Computed values

Calculations on BeCd4S2Te3 (R3m) with r²SCAN (remark: without LO-TO splitting) yield a maximum zone-center phonon frequency (no LO-TO splitting) of 578 cm^-1.
Calculations on tetragonal CaAg2Ge2 (I4/mmm) (ε_[110] = +2%, uniaxial) with GGA-PBEsol (remark: without LO-TO splitting) yield a maximum zone-center phonon frequency (no LO-TO splitting) of 259 cm^-1.
Calculations on monoclinic BiRhCl6 (C2) with rVV10 (remark: without LO-TO splitting) yield a maximum zone-center phonon frequency (no LO-TO splitting) of 294 cm^-1.
With PET-OMat-S (machine-learned potential), we obtain for hexagonal Mn3Ge (remark: without LO-TO splitting) a maximum zone-center phonon frequency (no LO-TO splitting) of 296 cm^-1.